reaction Pt(CH3)2(cod)(g) + CH3CH2OH(g) → Pt(s) + cod(g) + CH3CHO(g) + 2 CH4(g), cod: 1,5-cyclooctadiene by RPBE//rev-vdW-DF2 (remark: this method missed its lab check, putting depositions too far uphill) -> electronic reaction energy -1.18 eV, reaction free energy with each gas at 1 bar (200 °C) -2.76 eV, reaction free energy with each gas at 1 bar (300 °C) -3.05 eV, reaction free energy with each gas at 1 bar (400 °C) -3.34 eV
reaction Mo((CH3)3CN)2(N(CH3)2)2(g) + 2 SiH3CH3(g) → MoSi2(s) + 2 CH3C(CH2)CH3(g) + 2/3 CH2CCH2(g) + 2 CH3NCH2(g) + 20/3 H2(g) + N2(g) by r2SCAN+rVV10//rev-vdW-DF2 (remark: this method missed its lab check, putting depositions too far uphill) -> electronic reaction energy 5.48 eV, reaction free energy with each gas at 1 bar (200 °C) -1.58 eV, reaction free energy with each gas at 1 bar (300 °C) -2.80 eV, reaction free energy with each gas at 1 bar (400 °C) -4.03 eV
reaction Cu(hfac)2(g) + 11 H2O2(g) → Cu(s) + 10 CO2(g) + 6 H2O(g) + 12 HF(g), hfac: hexafluoroacetylacetonate by optB88-vdW//rev-vdW-DF2 (remark: this method missed its lab check, putting depositions too far uphill) -> electronic reaction energy -38.57 eV, reaction free energy with each gas at 1 bar (200 °C) -50.05 eV, reaction free energy with each gas at 1 bar (300 °C) -52.28 eV, reaction free energy with each gas at 1 bar (400 °C) -54.50 eV
reaction Co(CH2CHCH2)(CO)3(g) + 1/2 CH3CH2OH(g) → Co(s) + 3/2 CH2CCH2(g) + 1/2 CH3CHO(g) + 3/2 CO2(g) by optB88-vdW//rev-vdW-DF2 (remark: this method missed its lab check, putting depositions too far uphill) -> electronic reaction energy 1.46 eV, reaction free energy with each gas at 1 bar (200 °C) 0.01 eV, reaction free energy with each gas at 1 bar (300 °C) -0.26 eV, reaction free energy with each gas at 1 bar (400 °C) -0.52 eV
reaction Hf(CH3O)(MeCp)2(CH3)(g) + 2 SiH2I2(g) → HfSi(s) + 2 cyclo[C(CH2)CHCHCHCH](g) + SiI4(g) + HCHO(g) + 3 H2(g) + CH4(g) by r2SCAN+rVV10//rev-vdW-DF2 (remark: this method missed its lab check, putting depositions too far uphill) -> electronic reaction energy 5.60 eV, reaction free energy with each gas at 1 bar (200 °C) 2.07 eV, reaction free energy with each gas at 1 bar (300 °C) 1.44 eV, reaction free energy with each gas at 1 bar (400 °C) 0.82 eV
reaction 2 MoCl4(g) + 8/3 (CH3)3CNH2(g) → Mo2N(s) + 8/3 CH3C(CH2)CH3(g) + 5/6 N2(g) + 8 HCl(g) by rev-vdW-DF2 (remark: this method missed its lab check, putting depositions too far uphill) -> electronic reaction energy 3.89 eV, reaction free energy with each gas at 1 bar (200 °C) -1.49 eV, reaction free energy with each gas at 1 bar (300 °C) -2.40 eV, reaction free energy with each gas at 1 bar (400 °C) -3.32 eV
the reaction NiCl2(g) + SiH4(g) → Ni(s) + SiCl2(g) + 2 H2(g) by r2SCAN+rVV10//rev-vdW-DF2 (remark: this method missed its lab check, putting depositions too far uphill) -> electronic reaction energy -0.99 eV, reaction free energy with each gas at 1 bar (200 °C) -1.53 eV, reaction free energy with each gas at 1 bar (300 °C) -1.62 eV, reaction free energy with each gas at 1 bar (400 °C) -1.72 eV
reaction 3 Al(CH3CH(CH2)CH3)3(g) + Ni(CH2CHCH2)Cp(g) → NiAl(s) + Al(CH3CH(CH2)CH3)2Cp(g) + Al(CH3CH(CH2)CH3)2(CH2CHCH2)(g) + 5 CH3C(CH2)CH3(g) + 5/2 H2(g) by rev-vdW-DF2 (remark: this method missed its lab check, putting depositions too far uphill) -> electronic reaction energy 1.30 eV, reaction free energy with each gas at 1 bar (200 °C) -3.28 eV, reaction free energy with each gas at 1 bar (300 °C) -4.09 eV, reaction free energy with each gas at 1 bar (400 °C) -4.91 eV